Formula, Theory, Remark, Young's modulus (Y) [GPa]
amorphous Fe80B8Si7P5, DFT (r2SCAN), a learned potential made the glass, 123.880